1. MoOCl4/a-SiO2 (dried surface, strained exposed Si, 1.4 free OH nm⁻²), coverage 0.69 per nm², intact: HSE06-D3//r2SCAN+rVV10 (remark: the same calculation in r2SCAN+rVV10 missed its lab check; one small patch, and a learned potential made the glass; the surface is metastable, as it has a lower form; at best metastable, as a reacted form is lower in r2SCAN+rVV10) binding energy to the surface (negative if bound) -0.93 eV
2. SiMe3(NHSiMe3) adsorbed on diamond(100)-(2×1), with one H on each dimer atom, coverage 0.99 per nm², intact: RPBE-D3//r2SCAN+rVV10 (remark: not checked against measurements) binding energy to the surface (negative if bound) -0.57 eV
3. HfCl4 adsorbed on the bare a-Al2O3 surface (a = amorphous), coverage 0.90 per nm², intact: rev-vdW-DF2//r2SCAN+rVV10 (remark: not checked against measurements; one small patch, and a learned potential made the glass; at best metastable, as a reacted form is lower in r2SCAN+rVV10) binding energy to the surface (negative if bound) -2.72 eV
4. Ru(Me-amd)2(CO)2 adsorbed on Ru(0001) precovered with 5.0 H per nm², 1.59 nm² cell, Me-amd: N,N'-dimethylacetamidinate: rev-vdW-DF2 (remark: this method missed its lab check on clean surfaces; the search may have missed a lower arrangement of the layer) ΔE_ads (negative for stable adsorption) -3.62 eV, ΔE_ads relative to the clean surface (positive = weaker adsorption) 0.02 eV
5. SiHMe3 adsorbed on Si(100)-(2×1), with one H on each dimer atom, coverage 0.85 per nm², intact: RPBE-D3//r2SCAN+rVV10 (remark: not checked against measurements) binding energy to the surface (negative if bound) -0.31 eV
6. Si(OEt)4 adsorbed on hydroxylated monoclinic HfO2(-111), with 2.3 terminal OH and 2.3 bridging OH per nm², coverage 0.76 per nm², intact: RPBE-D3//r2SCAN+rVV10 (remark: not checked against measurements) binding energy to the surface (negative if bound) -1.83 eV
7. BH2OH_ads on molybdenum (110): rev-vdW-DF2 (remark: this method missed its lab check) ΔE_ads (negative for stable adsorption) -2.17 eV, ΔEf (vs. BH3(g), H2O(g), H2(g)) -3.61 eV
8. HCl adsorbed on Si0.5Ge0.5(100)-(2×1), with one Cl on each dimer atom, coverage 0.82 per nm², intact: rev-vdW-DF2//r2SCAN+rVV10 (remark: not checked against measurements; one random arrangement of the alloy) binding energy to the surface (negative if bound) -0.14 eV
9. TiCl4/MgO(100) adsorption system with a bare substrate, coverage 0.71 per nm², intact: r2SCAN+rVV10 (remark: not checked against measurements; a bond of the surface opens) binding energy to the surface (negative if bound) -2.31 eV
10. Ni(tmeda)Cl2 adsorbed on Al/Ni-terminated NiAl(110) precovered with 12.2 Al per nm², 1.64 nm² cell, tmeda: tetramethylethylenediamine: r2SCAN+rVV10//rev-vdW-DF2 (remark: the same calculation in rev-vdW-DF2 missed its lab check on clean surfaces; an adsorbed state may be short-lived; it may split as it lands; may be bound too weakly, as this method favours another spin) ΔE_ads (negative for stable adsorption) -1.83 eV, ΔE_ads relative to the clean surface (positive = weaker adsorption) -0.38 eV
11. Si(nPr)(OMe)3 adsorbed on hydroxylated anatase TiO2(001), with 4.7 terminal OH per nm², coverage 0.78 per nm², intact: HSE06-D3//r2SCAN+rVV10 (remark: not checked against measurements; the real surface's reconstruction is left out) binding energy to the surface (negative if bound) -1.70 eV
12. Ti(NMe2)4 adsorbed on a free monolayer of MoS2, with one top S in 16 missing, coverage 0.72 per nm², intact: RPBE-D3//r2SCAN+rVV10 (remark: not checked against measurements; the gap nearly closes, so it's sensitive to the cell and method) binding energy to the surface (negative if bound) -0.88 eV
13. SiMe3(OH) adsorbed on bare TiN(100), coverage 0.86 per nm², intact: vdW-DF2 (remark: the same calculation in r2SCAN+rVV10 missed its lab check) binding energy to the surface (negative if bound) -0.84 eV
14. NH3-adsorbed hydroxylated m-ZrO2 (-111) surface, 4.5 bridging OH groups/nm², coverage 0.75 per nm², intact: ωB97M-V//r2SCAN+rVV10 (remark: not checked against measurements; a bond of the surface opens) binding energy to the surface (negative if bound) -1.26 eV
15. Ni/Si-terminated NiSi(111) with adsorbed cyclo-C(CH2CH3)(SiH3)CHCHCHCH: rev-vdW-DF2 (remark: this method missed its lab check; some starts fell apart, so it may be short-lived) ΔE_ads (negative for stable adsorption) -1.75 eV, ΔEf (vs. CH4(g), SiH4(g), H2(g)) 5.47 eV
16. Si2H6 on Rh(111) with 4.0 preadsorbed Cl atoms per nm², 1.01 nm² cell: RPBE//rev-vdW-DF2 (remark: the same calculation in rev-vdW-DF2 missed its lab check on clean surfaces; it may split as it lands) ΔE_ads (negative for stable adsorption) 0.27 eV
17. atomic Cl adsorbed on Si-terminated tetragonal MoSi2(112) precovered with 4.8 Cl per nm², 1.24 nm² cell: r2SCAN+rVV10//rev-vdW-DF2 (remark: the same calculation in rev-vdW-DF2 missed its lab check on clean surfaces; the surface itself rearranges; the layer rearranges into a higher form than its reference, and a lower one may exist) ΔE_ads (negative for stable adsorption) -3.27 eV, ΔE_ads relative to the clean surface (positive = weaker adsorption) 0.61 eV